- solid Al(iPr-amd)2Cl, molecular crystal, space group C2/c, 2 formula units per primitive cell, hypothetical packing copied from the Ga analogue: r2SCAN-D4//rev-vdW-DF2 (remark: the same calculation in rev-vdW-DF2 missed its lab check on differences between like compounds) static sublimation energy (no vibrations) 125.8 kJ/mol, sublimation enthalpy at 298 K (estimated as the static energy minus 2RT) 120.8 kJ/mol, D4 dispersion part of the static sublimation energy 80.6 kJ/mol
- solid Ga(C7H9N)Cl2H (C7H9N has SMILES Cc1cncc(C)c1), molecular crystal, space group P21/c, 4 formula units per primitive cell: PBE0-D4//rev-vdW-DF2 (remark: the same calculation in rev-vdW-DF2 missed its lab check on differences between like compounds) static sublimation energy (no vibrations) 122.4 kJ/mol, sublimation enthalpy at 298 K 116.0 kJ/mol, D4 dispersion part of the static sublimation energy 101.4 kJ/mol
- the sublimation Zn2(C10H24N3O)2(Et)2(s) → Zn2(C10H24N3O)2(Et)2(g) (C10H24N3O has SMILES CN(C)CC([O-])(CN(C)C)CN(C)C), molecular crystal, space group P-1, 1 formula unit per primitive cell: r2SCAN+rVV10//rev-vdW-DF2 (remark: the same calculation in rev-vdW-DF2 missed its lab check on differences between like compounds) static sublimation energy (no vibrations) 186.4 kJ/mol, sublimation enthalpy at 298 K 183.4 kJ/mol
- sublimation Cu3(C5H4F3N2)3(s) → Cu3(C5H4F3N2)3(g) (C5H4F3N2 has SMILES Cc1cc(C(F)(F)F)n[n-]1), molecular crystal, space group Cc, 2 formula units per primitive cell: r2SCAN-D4//rev-vdW-DF2 (remark: the same calculation in rev-vdW-DF2 missed its lab check on differences between like compounds) static sublimation energy (no vibrations) 182.1 kJ/mol, sublimation enthalpy at 298 K (estimated as the static energy minus 2RT) 177.2 kJ/mol, D4 dispersion part of the static sublimation energy 103.3 kJ/mol
- phase change ZnCl<sub>2</sub> (solid) → ZnCl<sub>2</sub> (gas), framework structure, space group Pna21, 4 formula units per primitive cell: r2SCAN+rVV10//rev-vdW-DF2 (remark: the same calculation in rev-vdW-DF2 missed its lab check on differences between like compounds) static sublimation energy (no vibrations) 155.4 kJ/mol, sublimation enthalpy at 298 K 152.0 kJ/mol
- solid Ga(MeCN)Cl3, molecular crystal, space group P21/c: PBE0-D4//rev-vdW-DF2 (remark: the same calculation in rev-vdW-DF2 missed its lab check on differences between like compounds) static sublimation energy (no vibrations) 119.6 kJ/mol, sublimation enthalpy at 298 K 114.9 kJ/mol, D4 dispersion part of the static sublimation energy 72.1 kJ/mol
- solid Hf(C5Me5)(C6H13N2)(Me)2 (C6H13N2 has SMILES CCN=C(C)[N-]CC), molecular crystal, space group P212121, 4 formula units per primitive cell: r2SCAN-D4//rev-vdW-DF2 (remark: the same calculation in rev-vdW-DF2 missed its lab check on differences between like compounds) static sublimation energy (no vibrations) 106.0 kJ/mol, sublimation enthalpy at 298 K (estimated as the static energy minus 2RT) 101.1 kJ/mol, D4 dispersion part of the static sublimation energy 70.3 kJ/mol
- sublimation 1/2 Hf2(NMe2)8(s) → HfC8H24N4(g), molecular crystal, space group C2/c, 2 formula units per primitive cell: r2SCAN-D4//rev-vdW-DF2 (remark: the same calculation in rev-vdW-DF2 missed its lab check on differences between like compounds) static sublimation energy (no vibrations) 97.6 kJ/mol, sublimation enthalpy at 298 K 90.8 kJ/mol
- solid Zr(C9H18NO)3(NMe2) (C9H18NO has SMILES CC(C)(C)N=C([O-])C(C)(C)C), molecular crystal, space group P21/c, 4 formula units per primitive cell, an ordered model of a disordered crystal: r2SCAN-D4//rev-vdW-DF2 (remark: the same calculation in rev-vdW-DF2 missed its lab check on differences between like compounds) static sublimation energy (no vibrations) 134.0 kJ/mol, sublimation enthalpy at 298 K (estimated as the static energy minus 2RT) 129.1 kJ/mol, D4 dispersion part of the static sublimation energy 101.1 kJ/mol
- sublimation Al2(C2H6NO)2(Et)4(s) → Al2(C2H6NO)2(Et)4(g) (C2H6NO has SMILES NCC[O-]), molecular crystal, space group P21/c, 2 formula units per primitive cell: r2SCAN+rVV10//rev-vdW-DF2 (remark: the same calculation in rev-vdW-DF2 missed its lab check on differences between like compounds) static sublimation energy (no vibrations) 162.4 kJ/mol, sublimation enthalpy at 298 K 157.8 kJ/mol
- solid Zn(ptac)2(CH4O)2 (CH4O has SMILES CO), molecular crystal, space group P-1, 1 formula unit per primitive cell: rev-vdW-DF2 (remark: this method missed its lab check on differences between like compounds; this functional's sublimation energies depend on the pseudopotentials) static sublimation energy (no vibrations) 190.9 kJ/mol, sublimation enthalpy at 298 K (estimated as the static energy minus 2RT) 185.9 kJ/mol, energy to separate the crystal into unrelaxed molecules 218.0 kJ/mol, energy change of a free molecule on relaxing from its shape in the crystal -27.2 kJ/mol
- solid Zn(C14H24N)(C5Me5) (C14H24N has SMILES Cc1c(C)c(C)[c-](CCCN(C)C)c1C), molecular crystal, space group P21/c, 4 formula units per primitive cell: rev-vdW-DF2 (remark: this method missed its lab check on differences between like compounds; this functional's sublimation energies depend on the pseudopotentials) static sublimation energy (no vibrations) 142.2 kJ/mol, sublimation enthalpy at 298 K (estimated as the static energy minus 2RT) 137.2 kJ/mol, energy to separate the crystal into unrelaxed molecules 149.8 kJ/mol, energy change of a free molecule on relaxing from its shape in the crystal -7.6 kJ/mol
- sublimation Cu2(C11H23N2O)2(s) → Cu2(C11H23N2O)2(g) (C11H23N2O has SMILES CC(C)N=C([N-]C(C)C)OC(C)(C)C), molecular crystal, space group Pbca, 4 formula units per primitive cell: PBE0-D4//rev-vdW-DF2 (remark: the same calculation in rev-vdW-DF2 missed its lab check on differences between like compounds) static sublimation energy (no vibrations) 139.9 kJ/mol, sublimation enthalpy at 298 K 135.7 kJ/mol, D4 dispersion part of the static sublimation energy 167.9 kJ/mol
- solid Ba(C9H23N3)(C2H12B2N)2 (C9H23N3 has SMILES CN(C)CCN(C)CCN(C)C, C2H12B2N has SMILES [BH3-][N+]([BH3-])(C)C), molecular crystal, space group P21/c, 4 formula units per primitive cell: rev-vdW-DF2 (remark: this method missed its lab check on differences between like compounds; this functional's sublimation energies depend on the pseudopotentials) static sublimation energy (no vibrations) 155.6 kJ/mol, sublimation enthalpy at 298 K (estimated as the static energy minus 2RT) 150.6 kJ/mol, energy to separate the crystal into unrelaxed molecules 163.3 kJ/mol, energy change of a free molecule on relaxing from its shape in the crystal -7.7 kJ/mol
- solid Ru(C11H19Si)2 (C11H19Si has SMILES CC(C)(C)[Si](C)(C)[c-]1cccc1), molecular crystal, space group Pbcn, 4 formula units per primitive cell, hypothetical packing copied from the Fe analogue: r2SCAN-D4//rev-vdW-DF2 (remark: the same calculation in rev-vdW-DF2 missed its lab check on differences between like compounds) static sublimation energy (no vibrations) 118.1 kJ/mol, sublimation enthalpy at 298 K (estimated as the static energy minus 2RT) 113.1 kJ/mol, D4 dispersion part of the static sublimation energy 88.0 kJ/mol
- solid Ti(C7H7)(C5H4Me) (C7H7 has SMILES C1=CC=C[CH-]C=C1), molecular crystal, space group P21/c, 4 formula units per primitive cell, hypothetical packing copied from the Zr analogue: rev-vdW-DF2 (remark: this method missed its lab check on differences between like compounds; this functional's sublimation energies depend on the pseudopotentials) static sublimation energy (no vibrations) 103.9 kJ/mol, sublimation enthalpy at 298 K 98.2 kJ/mol, energy to separate the crystal into unrelaxed molecules 105.4 kJ/mol, energy change of a free molecule on relaxing from its shape in the crystal -1.5 kJ/mol
- sublimation reaction 1/2 Mo<sub>2</sub>Cl<sub>10</sub>(s) = MoCl<sub>5</sub>(g), molecular crystal, space group C2/m, 3 formula units per primitive cell: r2SCAN+rVV10//rev-vdW-DF2 (remark: the same calculation in rev-vdW-DF2 missed its lab check on differences between like compounds; the crystal's electronic state is unsure) static sublimation energy (no vibrations) 97.8 kJ/mol, sublimation enthalpy at 298 K 93.0 kJ/mol
- solid Os3(C5HF6N2)(CO)10H (C5HF6N2 has SMILES FC(F)(F)c1cc(C(F)(F)F)[n-]n1), molecular crystal, space group P21/c, 4 formula units per primitive cell: r2SCAN+rVV10//rev-vdW-DF2 (remark: the same calculation in rev-vdW-DF2 missed its lab check on differences between like compounds) static sublimation energy (no vibrations) 148.6 kJ/mol, sublimation enthalpy at 298 K (estimated as the static energy minus 2RT) 143.6 kJ/mol
- solid Mg(thd)2(en), molecular crystal, space group P-1, 4 formula units per primitive cell, an ordered model of a disordered crystal: r2SCAN+rVV10//rev-vdW-DF2 (remark: the same calculation in rev-vdW-DF2 missed its lab check on differences between like compounds) static sublimation energy (no vibrations) 164.4 kJ/mol, sublimation enthalpy at 298 K (estimated as the static energy minus 2RT) 159.4 kJ/mol
- solid C6H18Ge2S (SMILES [CH3][Ge]([CH3])([CH3])[S][Ge]([CH3])([CH3])[CH3]), molecular crystal, space group C2/c, 2 formula units per primitive cell, hypothetical packing copied from the Si analogue: r2SCAN-D4//rev-vdW-DF2 (remark: the same calculation in rev-vdW-DF2 missed its lab check on differences between like compounds) static sublimation energy (no vibrations) 72.0 kJ/mol, sublimation enthalpy at 298 K 67.3 kJ/mol, D4 dispersion part of the static sublimation energy 48.5 kJ/mol
- solid Ba(C5Me5)2(C4H13N3) (C4H13N3 has SMILES NCCNCCN), molecular crystal, space group C2/c, 4 formula units per primitive cell, an ordered model of a disordered crystal: r2SCAN-D4//rev-vdW-DF2 (remark: the same calculation in rev-vdW-DF2 missed its lab check on differences between like compounds) static sublimation energy (no vibrations) 161.2 kJ/mol, sublimation enthalpy at 298 K (estimated as the static energy minus 2RT) 156.2 kJ/mol, D4 dispersion part of the static sublimation energy 89.5 kJ/mol
- sublimation 1/2 Al2(C9H10NO)2(Me)4(s) → AlC11H16NO(g) (C9H10NO has SMILES [O-]C1CCCc2cccnc21), molecular crystal, space group C2, 1 formula unit per primitive cell, an ordered model of a disordered crystal: rev-vdW-DF2 (remark: this method missed its lab check on differences between like compounds; this functional's sublimation energies depend on the pseudopotentials) static sublimation energy (no vibrations) 157.2 kJ/mol, sublimation enthalpy at 298 K (estimated as the static energy minus 2RT) 152.2 kJ/mol
- Hf(BH<sub>4</sub>)<sub>4</sub> as a crystalline solid, molecular crystal, space group P-43m, 1 formula unit per primitive cell, hypothetical packing copied from the Zr analogue: PBE0-D4//rev-vdW-DF2 (remark: the same calculation in rev-vdW-DF2 missed its lab check on differences between like compounds; the crystal has an imaginary mode) static sublimation energy (no vibrations) 50.6 kJ/mol, sublimation enthalpy at 298 K 46.3 kJ/mol, D4 dispersion part of the static sublimation energy 59.7 kJ/mol
- solid Ti(C5H4tBu)2Cl2, molecular crystal, space group P21, 2 formula units per primitive cell: r2SCAN+rVV10//rev-vdW-DF2 (remark: the same calculation in rev-vdW-DF2 missed its lab check on differences between like compounds) static sublimation energy (no vibrations) 148.3 kJ/mol, sublimation enthalpy at 298 K (estimated as the static energy minus 2RT) 143.3 kJ/mol
- solid Al(C7H9O2)3 (C7H9O2 has SMILES CC(=O)C1=C([O-])CCC1), molecular crystal, space group P21/c, 4 formula units per primitive cell: rev-vdW-DF2 (remark: this method missed its lab check on differences between like compounds; this functional's sublimation energies depend on the pseudopotentials) static sublimation energy (no vibrations) 188.7 kJ/mol, sublimation enthalpy at 298 K (estimated as the static energy minus 2RT) 183.7 kJ/mol, energy to separate the crystal into unrelaxed molecules 195.3 kJ/mol, energy change of a free molecule on relaxing from its shape in the crystal -6.6 kJ/mol
- solid Ni(hfac)2(thf)2, molecular crystal, space group P42/mnm, 2 formula units per primitive cell: rev-vdW-DF2 (remark: this method missed its lab check on differences between like compounds; this functional's sublimation energies depend on the pseudopotentials) static sublimation energy (no vibrations) 111.4 kJ/mol, sublimation enthalpy at 298 K (estimated as the static energy minus 2RT) 106.5 kJ/mol, energy to separate the crystal into unrelaxed molecules 153.5 kJ/mol, energy change of a free molecule on relaxing from its shape in the crystal -42.1 kJ/mol
- solid Mo(C9H14Si)2 (C9H14Si has SMILES C[Si](C)(C)c1ccccc1), molecular crystal, space group P212121, 4 formula units per primitive cell, hypothetical packing copied from the Cr analogue: rev-vdW-DF2 (remark: this method missed its lab check on differences between like compounds; this functional's sublimation energies depend on the pseudopotentials) static sublimation energy (no vibrations) 127.5 kJ/mol, sublimation enthalpy at 298 K (estimated as the static energy minus 2RT) 122.5 kJ/mol, energy to separate the crystal into unrelaxed molecules 132.5 kJ/mol, energy change of a free molecule on relaxing from its shape in the crystal -5.0 kJ/mol
- solid Zn(hfac)2, molecular crystal, space group C2/c, 4 formula units per primitive cell, an ordered model of a disordered crystal: r2SCAN-D4//rev-vdW-DF2 (remark: the same calculation in rev-vdW-DF2 missed its lab check on differences between like compounds) static sublimation energy (no vibrations) 113.8 kJ/mol, sublimation enthalpy at 298 K 108.1 kJ/mol, D4 dispersion part of the static sublimation energy 63.4 kJ/mol
- solid Co(C8H17N4)2 (C8H17N4 has SMILES CN(C)N=CC=N[N-]C(C)(C)C), molecular crystal, space group P-1, 2 formula units per primitive cell: PBE0-D4//rev-vdW-DF2 (remark: the same calculation in rev-vdW-DF2 missed its lab check on differences between like compounds) static sublimation energy (no vibrations) 116.1 kJ/mol, sublimation enthalpy at 298 K (estimated as the static energy minus 2RT) 111.1 kJ/mol, D4 dispersion part of the static sublimation energy 128.7 kJ/mol
- sublimation Ga2(hmds)2(C7H17N2)2H2(s) → Ga2(hmds)2(C7H17N2)2H2(g) (C7H17N2 has SMILES CN(C)CC(C)(C)C[NH-]), molecular crystal, space group P21/c, 2 formula units per primitive cell: rev-vdW-DF2 (remark: this method missed its lab check on differences between like compounds; this functional's sublimation energies depend on the pseudopotentials) static sublimation energy (no vibrations) 182.8 kJ/mol, sublimation enthalpy at 298 K (estimated as the static energy minus 2RT) 177.9 kJ/mol, energy to separate the crystal into unrelaxed molecules 190.5 kJ/mol, energy change of a free molecule on relaxing from its shape in the crystal -7.6 kJ/mol
- sublimation 1/2 Ga2(NMe2)4(Me)2(s) → GaC5H15N2(g), molecular crystal, space group P21/c, 4 formula units per primitive cell, an ordered model of a disordered crystal: r2SCAN+rVV10//rev-vdW-DF2 (remark: the same calculation in rev-vdW-DF2 missed its lab check on differences between like compounds) static sublimation energy (no vibrations) 148.5 kJ/mol, sublimation enthalpy at 298 K 143.2 kJ/mol
- solid Ti(C11H19NSi)Cl2 (C11H19NSi has SMILES CC(C)(C)[N-][Si](C)(C)c1ccc[cH-]1), molecular crystal, space group P-1, 2 formula units per primitive cell, an ordered model of a disordered crystal: r2SCAN-D4//rev-vdW-DF2 (remark: the same calculation in rev-vdW-DF2 missed its lab check on differences between like compounds) static sublimation energy (no vibrations) 93.5 kJ/mol, sublimation enthalpy at 298 K (estimated as the static energy minus 2RT) 88.5 kJ/mol, D4 dispersion part of the static sublimation energy 58.8 kJ/mol